DFT results

According to revPBE, IrPtSi<sub>2</sub> [P2<sub>1</sub>/m] (+2% biaxial strain parallel to (010)) has a density of states within about 0.2 eV of the Fermi level of 0.195 states/eV per atom.

At the PET-OMAD-S (machine-learned potential) level, Mg<sub>3</sub>Hg<sub>2</sub>ZnSe<sub>6</sub> [P3m1] shows an elastic constant C44 of 10.98 GPa.

According to PBE, Ca2TiVO6 [P4/mmm] has a calculated band gap of 0.00 eV.

At the PBE level, Bi<sub>2</sub>RuAlO<sub>6</sub> [Pmm2] shows a net magnetic moment of 0.11 μB/atom.

According to PBEsol, MgCdAlGa<sub>3</sub>S<sub>8</sub> [R3m] has a formation energy of -0.82 eV/atom.

At the PBE level, GeSn3O8 [Cmmm] shows a formation energy of -1.61 eV/atom.

According to r2SCAN, Hf<sub>4</sub>CN<sub>3</sub> [Cmmm] (constrained to the Ti<sub>4</sub>CN<sub>3</sub> lattice) has a density of states within about 0.2 eV of the Fermi level of 0.202 states/eV per atom.

According to PET-OMat-S (machine-learned potential), WRuSi [P-62m] (remark: without LO-TO splitting) has a highest zone-center phonon frequency of 428 cm-1.